CsLi₃S₂ (P4̄m2, no. 115) by PBEsol → formation energy from the elements -0.95 eV atom⁻¹
Ta2MnPd9 (P4/mmm) by HSE06 → net magnetic moment μ 0.43 Bohr magnetons per atom
PbCu2SiTe4 (I222), on the lattice of BaCu2SiTe4 by HSE06 → photon energy at which the absorption coefficient reaches 10 μm⁻¹ 2.018 eV, power reflection coefficient at 589 nm 39.74 %, optical constant n at 589 nm 4.305, imaginary refractive index (589 nm) 0.656, optical constant n at 193 nm 1.403, imaginary refractive index (193 nm) 1.995
K₂NiH₄ (I4/mmm, no. 139), +2.25% shear strain between [001] and [100] by PBEsol → theoretical E_gap 1.39 eV
CaPbMo2O8 (I-4) by HSE06 → photon energy at which the absorption coefficient reaches 10 μm⁻¹ 4.149 eV, power reflection coefficient at 589 nm 14.60 %, optical constant n at 589 nm 2.236, imaginary refractive index (589 nm) 0.000, optical constant n at 193 nm 2.195, imaginary refractive index (193 nm) 1.043
Y₂RePt₃Si₄ (P4̄m2, no. 115), +1.5% biaxial strain in the (001) plane by r2SCAN → volume per atom 17.4 Å³/atom
Sn₆H₁₆O₄P₂ (P1̄, no. 2) by r²SCAN+D3(BJ) → volume per atom 15.2 Å³/atom
Cu₉In₂Ge (I4/mmm, no. 139), I4/mmm order with 56% unlike pairs by HSE06 (remark: doubtful) → electronic density of states near the Fermi level (within about 0.4 eV) 0.211 states/eV per atom
Ta₄NbGa₃ (I4/mmm, no. 139) by r2SCAN → formation energy from the elements -0.18 eV atom⁻¹
Ge₆SnSSe₆ (R3m, no. 160) by MACE-MPA-0 (machine-learned potential) → Voigt–Reuss–Hill shear modulus 13.72 GPa, modulus of elasticity (Hill average) 35.60 GPa, C11 76.81 GPa, C12 24.33 GPa, C13 23.83 GPa, C33 23.01 GPa
NbPd (P4/nmm, no. 129) by HISS (remark: without LO-TO splitting) → maximum zone-center phonon frequency (no LO-TO splitting) 251 1/cm
Y₂Pt₃PdAl₂ (P3m1, no. 156) by r2SCAN → volume per atom 18.7 Å³/atom
Ga2Al5Sb7 (R3m) by HSE06 → average electron effective mass 0.13 m₀
TaW₅Nb (Fmm2, no. 42) by MACE-MPA-0 (machine-learned potential) → formation energy from the elements -0.06 eV atom⁻¹
Ti₄Fe₅Ga (P4/mmm, no. 123) by HSE06 → electronic density of states near the Fermi level (within about 0.2 eV) 0.168 states/eV per atom
CoPdCu₄Zn₆ (I4/mmm, no. 139) by PBEsol → volume per atom 12.4 Å³/atom
RbTaCl6 (C2/m) by r2SCAN → volume per atom 29.2 Å³/atom
LiGe₂P₃ (Cc, no. 9) by r2SCAN → average electron effective mass 0.25 m₀
TiWMo₂Co₁₂ (P6̄m2, no. 187) by SCAN+rVV10 (remark: doubtful: a missing or small moment may come from starting with too little spin, or none) → electronic density of states near the Fermi level (within about 0.4 eV) 0.821 states/eV per atom
VB2F8 (C2/m) by HSE06+D3(BJ) (remark: doubtful: it includes the strain energy of another functional's geometry) → formation energy from the elements -2.96 eV atom⁻¹
Cd₂ZnSb₂ (P3m1, no. 156), on the lattice of Mg2ZnSb2 by PBEsol → compression modulus 62 GPa
Au₃BiTe₄ (I4/mmm, no. 139) by HSE06 (remark: doubtful: it includes the strain energy of another functional's geometry) → formation energy from the elements 0.02 eV atom⁻¹
LaAsSb (P4/nmm) by r2SCAN → electronic density of states near the Fermi level (within about 0.4 eV) 0.704 states/eV per atom, highest Γ-point phonon frequency of the simulation cell 152.5 1/cm
C6N6O3 (P21/c), at 6 GPa by HSE06+D3(BJ) → theoretical minimum direct energy gap 4.888 eV